First-principles data

Formula & Case & Functional & Remark & Result \\
\hline
gas-phase dissociation Si(NEtMe)(OMe)3 → Si(OMe)3 + NEtMe & - & B2GP-PLYP-D3(BJ)//ωB97X-D3(BJ) & not checked against measurements & BDE at 0 K 4.34 eV \\
BF₃/cubic TaN(100) adsorption system (bare surface, distorted) & intact molecule, surface coverage 0.65 nm^-2 & r2SCAN+rVV10 & this method missed its lab check; the thin slab distorts; the surface is metastable, as it has a lower form & adsorption energy (negative if bound) -2.27 eV \\
single Mo adatom on Cl-terminated Si(111) (one Cl per surface Si atom) & - & PBEsol & the same calculation in r2SCAN+rVV10 missed its lab check on metal adatoms & energy of adsorption from the free atom (negative for stable adsorption) -4.626 eV \\
amorphous SiO₂ with 4.1 OH/nm² & reaction O-H* + O-AlMeCl* → (O)2AlCl* + CH4 (later ligand exchange; following O-H* + AlMe2Cl → O-AlMeCl* + CH4; the grafted Al is bonded to one O and one OH of the surface), 1.45 nm² slab cell & ωB97M-V//r2SCAN+rVV10 & not checked against measurements; one patch of a glass that a learned potential made & ΔE_rxn (separated products) 0.08 eV; reaction energy to the separated products at the best site found -0.31 eV; ΔE_rxn (adsorbed products, before desorption) -0.21 eV; E_des of the gaseous product 0.30 eV \\